compound & space group & functional & elastic constant C44 [GPa] & Poisson's ratio (Hill average) & longitudinal speed of sound in a polycrystal [km/s] & transverse speed of sound in a polycrystal [km/s] & elastic Debye temperature [K] \\
\hline
Sc2GaAl2N5 & R3m & PET-OMAD-S (machine-learned potential) & 126.1 & 0.228 & 9.280 & 5.510 & 852.9 \\
RbHgGaF6 & P312 & SevenNet-0 (machine-learned potential) & 9.42 & 0.326 & 2.870 & 1.460 & 182.3 \\
RbInO2 & R3m & PET-OMAD-S+D3(BJ) (machine-learned potential) & 27.46 & 0.298 & 4.932 & 2.646 & 356.4 \\
Pt5Mg & P4/mmm & MACE-MPA-0 (machine-learned potential) & 77.35 & 0.355 & 4.089 & 1.936 & 259.5 \\